Relaxed structures from a DFT study of these cases:
- a 2-atom Mn cluster on bare GaAs(110)
- a single Mn adatom on bare GaAs(110)
- a 3-atom Mn cluster on bare GaAs(110)
- a 4-atom Mn cluster on bare GaAs(110)
- a 5-atom Mn cluster on bare GaAs(110)
- a 6-atom Mn cluster on bare GaAs(110)

They can include metastable forms and reference structures, such as a clean host or a free molecule. Learned potentials proposed many of the starting structures, and made any amorphous part.

A slab (As30Ga30Mn6), relaxed in r2SCAN+rVV10 with the first 24 atoms held:
66
Lattice="11.9803 0 0 0 11.2952 0 0 0 27" pbc="T T F"
As 1.997 1.584 2
As 5.99 1.584 2
As 9.984 1.584 2
As 1.997 7.231 2
As 5.99 7.231 2
As 9.984 7.231 2
Ga 0 0.396 2.671
Ga 3.993 0.396 2.671
Ga 7.987 0.396 2.671
Ga 0 6.044 2.671
Ga 3.993 6.044 2.671
Ga 7.987 6.044 2.671
Ga 1.997 2.787 4.159
Ga 5.99 2.787 4.159
Ga 9.984 2.787 4.159
As 0 4.21 4.238
As 3.993 4.21 4.238
As 7.987 4.21 4.238
Ga 1.997 8.434 4.159
Ga 5.99 8.434 4.159
Ga 9.984 8.434 4.159
As 0 9.858 4.238
As 3.993 9.858 4.238
As 7.987 9.858 4.238
As 5.995 1.254 6.045
As 1.985 1.407 6.249
Ga 3.935 5.72 6.188
Ga 8.055 5.716 6.192
As 5.997 7.051 6.199
As 10.004 1.41 6.25
Ga 0.004 5.614 6.284
As 1.952 7.133 6.261
As 10.037 7.135 6.267
Ga 0.002 11.241 6.299
Ga 3.936 11.225 6.278
Ga 8.054 11.226 6.279
Ga 5.994 2.917 7.697
As 3.96 4.302 8.13
As 8.028 4.301 8.136
Ga 5.996 8.386 8.234
Ga 9.93 2.746 8.322
Ga 2.059 2.751 8.314
As 0.004 4.162 8.304
As 4.014 9.865 8.32
As 7.964 9.883 8.335
Ga 2.024 8.412 8.409
Ga 9.95 8.415 8.417
As 11.978 9.911 8.399
Mn 5.984 4.481 9.737
As 5.985 1.82 9.889
Ga -0.001 6.022 9.884
Ga 11.976 0.506 10.02
Ga 7.923 0.008 10.429
As 5.993 7.022 10.42
Ga 4.059 11.289 10.405
As 2.17 1.603 10.523
As 9.819 1.615 10.538
As 1.99 7.185 10.544
As 9.985 7.172 10.55
Ga 3.689 5.44 10.553
Ga 8.282 5.428 10.556
Mn 5.989 9.505 10.961
Mn 4.404 3.071 11.602
Mn 7.536 3.073 11.636
Mn 5.985 0.739 12.189
Mn 5.984 5.174 12.213

A slab (As30Ga30Mn6, net moment 26 μB), relaxed in r2SCAN+rVV10 with the first 24 atoms held:
66
Lattice="11.9803 0 0 0 11.2952 0 0 0 27" pbc="T T F"
As 1.997 1.584 2
As 5.99 1.584 2
As 9.984 1.584 2
As 1.997 7.231 2
As 5.99 7.231 2
As 9.984 7.231 2
Ga 0 0.396 2.671
Ga 3.993 0.396 2.671
Ga 7.987 0.396 2.671
Ga 0 6.044 2.671
Ga 3.993 6.044 2.671
Ga 7.987 6.044 2.671
Ga 1.997 2.787 4.159
Ga 5.99 2.787 4.159
Ga 9.984 2.787 4.159
As 0 4.21 4.238
As 3.993 4.21 4.238
As 7.987 4.21 4.238
Ga 1.997 8.434 4.159
Ga 5.99 8.434 4.159
Ga 9.984 8.434 4.159
As 0 9.858 4.238
As 3.993 9.858 4.238
As 7.987 9.858 4.238
Ga 3.994 0.025 6.216
As 1.963 1.39 6.176
As 6.024 1.39 6.176
Ga 3.994 5.682 6.192
As 1.973 7.062 6.209
As 6.014 7.063 6.21
Ga 8.041 11.285 6.237
Ga 11.927 11.286 6.236
As 9.983 1.478 6.254
Ga 7.998 5.606 6.299
Ga 11.969 5.607 6.299
As 9.983 7.06 6.274
As 3.993 4.144 8.095
Ga 2.049 8.568 8.135
Ga 5.938 8.568 8.137
Ga 1.961 2.754 8.187
Ga 6.026 2.754 8.187
As 8.037 9.844 8.232
As 11.931 9.842 8.23
As 3.993 10.002 8.22
Ga 9.985 2.877 8.314
As 0.024 4.289 8.402
As 7.964 4.287 8.402
Ga 9.983 8.287 8.432
Ga 8.045 0.37 9.816
Ga 11.923 0.369 9.811
Ga 3.993 5.814 9.849
As 1.983 7.299 10.217
As 6.004 7.298 10.218
As 2.121 1.365 10.303
As 5.865 1.365 10.304
As 9.986 1.63 10.509
Ga 8.004 5.782 10.637
Ga 11.962 5.783 10.638
As 9.983 7.251 10.647
Ga 3.993 10.847 10.621
Mn 1.014 3.485 11.024
Mn 6.966 3.487 11.026
Mn 3.992 3.41 11.062
Mn 3.993 8.274 11.422
Mn 2.625 5.508 12.002
Mn 5.357 5.509 12.005

A slab (As30Ga30Mn6, net moment 26 μB), relaxed in r2SCAN+rVV10 with the first 24 atoms held:
66
Lattice="11.9803 0 0 0 11.2952 0 0 0 27" pbc="T T F"
As 1.997 1.584 2
As 5.99 1.584 2
As 9.984 1.584 2
As 1.997 7.231 2
As 5.99 7.231 2
As 9.984 7.231 2
Ga 0 0.396 2.671
Ga 3.993 0.396 2.671
Ga 7.987 0.396 2.671
Ga 0 6.044 2.671
Ga 3.993 6.044 2.671
Ga 7.987 6.044 2.671
Ga 1.997 2.787 4.159
Ga 5.99 2.787 4.159
Ga 9.984 2.787 4.159
As 0 4.21 4.238
As 3.993 4.21 4.238
As 7.987 4.21 4.238
Ga 1.997 8.434 4.159
Ga 5.99 8.434 4.159
Ga 9.984 8.434 4.159
As 0 9.858 4.238
As 3.993 9.858 4.238
As 7.987 9.858 4.238
Ga 3.991 0.034 6.191
As 1.971 1.415 6.207
As 6.012 1.415 6.209
Ga 8.036 5.637 6.237
Ga 11.924 5.635 6.239
Ga 3.991 5.673 6.216
As 1.959 7.037 6.179
As 6.02 7.04 6.179
As 9.98 1.414 6.273
As 9.981 7.125 6.255
Ga 7.997 11.254 6.298
Ga 11.967 11.256 6.296
Ga 2.048 2.916 8.137
Ga 5.939 2.919 8.137
As 3.991 9.793 8.092
As 8.038 4.194 8.233
As 11.932 4.194 8.236
As 3.994 4.352 8.22
Ga 1.959 8.406 8.188
Ga 6.022 8.404 8.192
Ga 9.984 8.527 8.312
Ga 9.983 2.635 8.435
As 0.023 9.94 8.398
As 7.962 9.933 8.397
Ga 8.042 6.018 9.815
Ga 11.922 6.018 9.816
Ga 3.993 0.153 9.853
As 1.98 1.641 10.215
As 6.008 1.639 10.215
As 2.123 7.012 10.303
As 5.862 7.012 10.306
As 9.981 7.279 10.507
Ga 8.007 0.113 10.619
Ga 11.96 0.119 10.619
As 9.981 1.589 10.646
Ga 3.993 5.196 10.619
Mn 1.024 9.126 11.061
Mn 3.989 9.053 11.111
Mn 6.957 9.125 11.067
Mn 3.994 2.62 11.407
Mn 2.625 11.171 12.012
Mn 5.357 11.17 12.012

A slab (As30Ga30Mn6, net moment 10 μB), relaxed in r2SCAN+rVV10 with the first 24 atoms held:
66
Lattice="11.9803 0 0 0 11.2952 0 0 0 27" pbc="T T F"
As 1.997 1.584 2
As 5.99 1.584 2
As 9.984 1.584 2
As 1.997 7.231 2
As 5.99 7.231 2
As 9.984 7.231 2
Ga 0 0.396 2.671
Ga 3.993 0.396 2.671
Ga 7.987 0.396 2.671
Ga 0 6.044 2.671
Ga 3.993 6.044 2.671
Ga 7.987 6.044 2.671
Ga 1.997 2.787 4.159
Ga 5.99 2.787 4.159
Ga 9.984 2.787 4.159
As 0 4.21 4.238
As 3.993 4.21 4.238
As 7.987 4.21 4.238
Ga 1.997 8.434 4.159
Ga 5.99 8.434 4.159
Ga 9.984 8.434 4.159
As 0 9.858 4.238
As 3.993 9.858 4.238
As 7.987 9.858 4.238
As 1.986 1.388 6.22
As 5.989 1.374 6.185
As 9.99 1.388 6.219
Ga 3.916 5.693 6.191
Ga 8.062 5.693 6.19
As 5.989 7.013 6.156
Ga -0.001 5.626 6.276
As 1.953 7.134 6.257
As 10.024 7.133 6.256
Ga 11.979 11.245 6.274
Ga 3.982 11.256 6.272
Ga 7.995 11.255 6.272
Ga 5.989 3.026 7.951
Ga 2.049 2.792 8.219
Ga 9.929 2.792 8.217
As 3.951 4.324 8.158
As 8.027 4.324 8.157
Ga 5.99 8.292 8.197
As -0.001 4.181 8.298
As 4.041 9.843 8.298
As 7.941 9.839 8.295
As 0 9.858 8.337
Ga 2.042 8.388 8.418
Ga 9.94 8.386 8.417
Ga -0.001 0.385 9.946
Ga -0.001 6.04 9.895
As 5.986 2.106 10.212
As 5.989 6.957 10.339
As 2.115 1.518 10.388
As 9.863 1.521 10.386
Ga 3.846 5.506 10.358
Ga 8.132 5.505 10.358
Ga 4.082 11.282 10.363
Ga 7.899 11.278 10.359
As 2.03 7.157 10.542
As 9.947 7.158 10.542
Mn 5.987 9.399 10.813
Mn 8.108 3.049 11.499
Mn 3.867 3.051 11.498
Mn 5.988 4.555 11.666
Mn 5.994 0.524 12.074
Mn 5.988 2.713 13.528

A slab (As30Ga30Mn6, net moment 12 μB), relaxed in r2SCAN+rVV10 with the first 24 atoms held:
66
Lattice="11.9803 0 0 0 11.2952 0 0 0 27" pbc="T T F"
As 1.997 1.584 2
As 5.99 1.584 2
As 9.984 1.584 2
As 1.997 7.231 2
As 5.99 7.231 2
As 9.984 7.231 2
Ga 0 0.396 2.671
Ga 3.993 0.396 2.671
Ga 7.987 0.396 2.671
Ga 0 6.044 2.671
Ga 3.993 6.044 2.671
Ga 7.987 6.044 2.671
Ga 1.997 2.787 4.159
Ga 5.99 2.787 4.159
Ga 9.984 2.787 4.159
As 0 4.21 4.238
As 3.993 4.21 4.238
As 7.987 4.21 4.238
Ga 1.997 8.434 4.159
Ga 5.99 8.434 4.159
Ga 9.984 8.434 4.159
As 0 9.858 4.238
As 3.993 9.858 4.238
As 7.987 9.858 4.238
Ga 4.029 0.027 6.215
As 1.998 1.431 6.248
As 6.007 1.455 6.226
Ga 3.969 5.646 6.199
Ga 0.001 5.654 6.221
Ga 7.979 5.65 6.202
As 1.992 7.098 6.236
As 5.968 7.053 6.189
As 9.979 7.112 6.243
Ga 7.968 11.284 6.246
As 9.985 1.405 6.254
Ga 0.009 11.277 6.26
Ga 1.923 2.905 8.226
As 3.996 4.22 8.211
As 8.005 4.218 8.195
As 7.836 9.851 8.249
Ga 6.011 2.806 8.283
Ga 9.975 2.768 8.306
As 11.906 4.293 8.27
Ga 9.956 8.553 8.291
As 0.067 9.893 8.288
As 4.276 10.259 8.398
Ga 6.075 7.882 8.527
Ga 1.941 7.931 8.609
Ga 7.884 6.315 9.398
Ga 0.105 6.454 9.485
Ga 4.021 6.205 9.583
Mn 2.211 10.505 9.645
Mn 4.026 8.474 9.99
Mn 5.975 10.554 10.134
Ga 11.746 0.111 10.311
As 1.872 1.777 10.445
As 9.933 7.192 10.44
Ga 8.181 0.346 10.489
As 6.193 1.913 10.535
As 10.06 1.804 10.559
Mn 8.203 9.006 10.808
Ga 4.053 0.807 10.921
As 5.879 8.495 11.623
As 1.983 8.774 11.559
Mn 1.597 11.135 12.075
Mn 4.047 9.932 12.388

A slab (As30Ga30Mn6, net moment 16 μB), relaxed in PBEsol with the first 24 atoms held:
66
Lattice="11.9803 0 0 0 11.2952 0 0 0 27" pbc="T T F"
As 1.997 1.584 2
As 5.99 1.584 2
As 9.984 1.584 2
As 1.997 7.231 2
As 5.99 7.231 2
As 9.984 7.231 2
Ga 0 0.396 2.671
Ga 3.993 0.396 2.671
Ga 7.987 0.396 2.671
Ga 0 6.044 2.671
Ga 3.993 6.044 2.671
Ga 7.987 6.044 2.671
Ga 1.997 2.787 4.159
Ga 5.99 2.787 4.159
Ga 9.984 2.787 4.159
As 0 4.21 4.238
As 3.993 4.21 4.238
As 7.987 4.21 4.238
Ga 1.997 8.434 4.159
Ga 5.99 8.434 4.159
Ga 9.984 8.434 4.159
As 0 9.858 4.238
As 3.993 9.858 4.238
As 7.987 9.858 4.238
Ga 3.993 0.035 6.205
As 1.955 1.382 6.165
As 6.032 1.381 6.165
Ga 3.993 5.713 6.181
As 1.956 7.066 6.212
As 6.031 7.066 6.212
Ga 8.058 11.278 6.249
Ga 11.909 11.278 6.248
As 9.984 1.493 6.261
Ga 8.003 5.595 6.308
Ga 11.964 5.595 6.308
As 9.983 7.067 6.296
As 3.994 4.121 8.074
Ga 2.037 8.598 8.115
Ga 5.951 8.597 8.116
Ga 1.951 2.706 8.197
Ga 6.036 2.705 8.197
As 3.994 10.009 8.202
As 8.044 9.875 8.268
As 11.923 9.875 8.267
Ga 9.984 2.855 8.351
As 0.02 4.284 8.429
As 7.967 4.284 8.429
Ga 9.984 8.295 8.465
Ga 3.993 5.96 9.704
Ga 8.02 0.446 9.849
Ga 11.949 0.445 9.847
As 1.938 7.416 10.264
As 6.048 7.415 10.265
As 2.197 1.366 10.359
As 5.791 1.367 10.36
As 9.985 1.678 10.56
Ga 3.994 10.685 10.634
Mn 3.991 3.521 10.655
Mn 1.207 3.596 10.74
Mn 6.774 3.599 10.737
Ga 8.02 5.75 10.745
Ga 11.948 5.752 10.743
As 9.984 7.26 10.693
Mn 3.993 8.074 11.422
Mn 2.646 5.552 11.773
Mn 5.337 5.552 11.775

A slab (As30Ga30Mn6, net moment 16 μB), relaxed in rev-vdW-DF2 with the first 24 atoms held:
66
Lattice="11.9803 0 0 0 11.2952 0 0 0 27" pbc="T T F"
As 1.997 1.584 2
As 5.99 1.584 2
As 9.984 1.584 2
As 1.997 7.231 2
As 5.99 7.231 2
As 9.984 7.231 2
Ga 0 0.396 2.671
Ga 3.993 0.396 2.671
Ga 7.987 0.396 2.671
Ga 0 6.044 2.671
Ga 3.993 6.044 2.671
Ga 7.987 6.044 2.671
Ga 1.997 2.787 4.159
Ga 5.99 2.787 4.159
Ga 9.984 2.787 4.159
As 0 4.21 4.238
As 3.993 4.21 4.238
As 7.987 4.21 4.238
Ga 1.997 8.434 4.159
Ga 5.99 8.434 4.159
Ga 9.984 8.434 4.159
As 0 9.858 4.238
As 3.993 9.858 4.238
As 7.987 9.858 4.238
As 1.959 1.397 6.21
As 6.028 1.397 6.21
Ga 3.993 5.686 6.225
As 1.96 7.067 6.245
As 6.027 7.067 6.245
Ga 3.993 0.016 6.258
As 9.984 1.508 6.306
As 9.983 7.063 6.33
Ga 8.055 11.276 6.283
Ga 11.913 11.277 6.283
Ga 8.001 5.576 6.355
Ga 11.966 5.576 6.355
As 3.993 4.137 8.174
Ga 2.049 8.575 8.192
Ga 5.938 8.575 8.193
Ga 1.945 2.712 8.283
Ga 6.042 2.712 8.282
As 8.042 9.866 8.321
As 11.925 9.866 8.32
As 3.993 10.024 8.306
Ga 9.984 2.862 8.439
As 0.026 4.307 8.531
As 7.961 4.307 8.531
Ga 9.984 8.278 8.531
Ga 3.994 5.924 9.859
Ga 8.033 0.398 9.974
Ga 11.934 0.397 9.972
As 1.95 7.411 10.386
As 6.037 7.41 10.387
As 2.187 1.364 10.463
As 5.8 1.364 10.463
As 9.984 1.672 10.692
As 9.985 7.331 10.82
Ga 3.993 10.668 10.802
Mn 3.993 3.495 10.938
Ga 8.05 5.76 10.908
Ga 11.918 5.76 10.907
Mn 1.165 3.57 10.975
Mn 6.821 3.572 10.972
Mn 3.993 8.05 11.66
Mn 2.646 5.567 11.988
Mn 5.34 5.567 11.989

A slab (As30Ga30Mn6, net moment 10 μB), relaxed in PBEsol with the first 24 atoms held:
66
Lattice="11.9803 0 0 0 11.2952 0 0 0 27" pbc="T T F"
As 1.997 1.584 2
As 5.99 1.584 2
As 9.984 1.584 2
As 1.997 7.231 2
As 5.99 7.231 2
As 9.984 7.231 2
Ga 0 0.396 2.671
Ga 3.993 0.396 2.671
Ga 7.987 0.396 2.671
Ga 0 6.044 2.671
Ga 3.993 6.044 2.671
Ga 7.987 6.044 2.671
Ga 1.997 2.787 4.159
Ga 5.99 2.787 4.159
Ga 9.984 2.787 4.159
As 0 4.21 4.238
As 3.993 4.21 4.238
As 7.987 4.21 4.238
Ga 1.997 8.434 4.159
Ga 5.99 8.434 4.159
Ga 9.984 8.434 4.159
As 0 9.858 4.238
As 3.993 9.858 4.238
As 7.987 9.858 4.238
As 5.99 1.342 6.151
As 1.986 1.388 6.227
As 9.994 1.388 6.227
Ga 3.897 5.713 6.183
Ga 8.083 5.713 6.184
As 5.99 7.014 6.163
Ga 0 5.631 6.276
As 1.943 7.153 6.262
As 10.037 7.153 6.262
Ga 0 11.234 6.286
Ga 3.969 11.238 6.293
Ga 8.01 11.238 6.293
Ga 5.99 3.111 7.774
Ga 2.052 2.798 8.226
Ga 9.929 2.798 8.226
As 3.946 4.357 8.165
As 8.034 4.357 8.165
As 0 4.187 8.292
Ga 5.989 8.23 8.254
As 0 9.822 8.343
As 4.04 9.83 8.347
As 7.939 9.83 8.348
Ga 2.049 8.353 8.457
Ga 9.93 8.352 8.457
Ga 0.001 0.382 9.913
Ga 0 6.028 9.908
As 5.99 2.258 10.04
Ga 4.047 0.045 10.386
Ga 7.935 0.046 10.386
As 2.081 1.577 10.417
As 9.901 1.578 10.417
Ga 3.884 5.476 10.43
Ga 8.096 5.476 10.43
As 5.99 7.021 10.47
As 2.043 7.123 10.584
As 9.937 7.123 10.584
Mn 5.992 9.56 10.57
Mn 3.975 2.937 11.366
Mn 8.005 2.937 11.364
Mn 5.99 4.416 11.559
Mn 5.99 0.761 11.79
Mn 5.99 2.695 13.247

A slab (As30Ga30Mn6, net moment 10 μB), relaxed in rev-vdW-DF2 with the first 24 atoms held:
66
Lattice="11.9803 0 0 0 11.2952 0 0 0 27" pbc="T T F"
As 1.997 1.584 2
As 5.99 1.584 2
As 9.984 1.584 2
As 1.997 7.231 2
As 5.99 7.231 2
As 9.984 7.231 2
Ga 0 0.396 2.671
Ga 3.993 0.396 2.671
Ga 7.987 0.396 2.671
Ga 0 6.044 2.671
Ga 3.993 6.044 2.671
Ga 7.987 6.044 2.671
Ga 1.997 2.787 4.159
Ga 5.99 2.787 4.159
Ga 9.984 2.787 4.159
As 0 4.21 4.238
As 3.993 4.21 4.238
As 7.987 4.21 4.238
Ga 1.997 8.434 4.159
Ga 5.99 8.434 4.159
Ga 9.984 8.434 4.159
As 0 9.858 4.238
As 3.993 9.858 4.238
As 7.987 9.858 4.238
As 5.99 1.362 6.2
Ga 3.909 5.696 6.228
Ga 8.071 5.696 6.228
As 5.99 7.033 6.216
As 1.986 1.397 6.267
As 9.994 1.397 6.267
Ga 0 5.615 6.319
As 1.947 7.151 6.298
As 10.033 7.151 6.298
Ga 0 11.225 6.324
Ga 3.973 11.232 6.326
Ga 8.008 11.232 6.326
Ga 5.99 3.084 7.907
Ga 2.056 2.783 8.309
Ga 9.924 2.783 8.309
As 3.946 4.364 8.25
As 8.034 4.364 8.25
As 0 4.192 8.378
Ga 5.99 8.245 8.353
As 0 9.825 8.41
As 4.04 9.838 8.408
As 7.941 9.838 8.407
Ga 2.052 8.343 8.526
Ga 9.928 8.343 8.526
Ga 0 6.026 10.049
Ga 0 0.346 10.068
As 5.989 2.21 10.209
As 2.094 1.574 10.543
As 9.886 1.575 10.543
Ga 4.041 11.28 10.514
Ga 7.939 11.28 10.512
Ga 8.128 5.45 10.561
Ga 3.853 5.451 10.56
As 5.99 6.993 10.594
As 2.047 7.161 10.713
As 9.932 7.16 10.713
Mn 5.99 9.496 10.868
Mn 3.968 2.953 11.574
Mn 8.011 2.95 11.574
Mn 5.99 4.432 11.761
Mn 5.991 0.716 12.006
Mn 5.989 2.679 13.523
